First-principles data

## tetragonal InVO<sub>4</sub> (indium vanadate) (I4<sub>1</sub>/a, tetragonal), +1.5% uniaxial deformation along [110]
GGA-PBEsol results
E<sub>strained</sub> − E<sub>unstrained</sub>: 0.712 meV/atom
uniaxial stress (tension positive): 1.486 GPa